Computed values

| Formula | Case | Method | Remark | Forward activation barrier from the adsorbed reactant [eV] |
|---|---|---|---|---|
| reaction Ru(cyclo[C(CH2CH3)CCHCHCH])(dmpd)* → Ru(dmpd)* + cyclo[C(CH2CH3)CCHCHCH]* on Ru(10-15) | dmpd: 2,4-dimethylpentadienyl | r²SCAN+rVV10//rev-vdW-DF2 | the same calculation in rev-vdW-DF2 missed its lab check | 1.05 |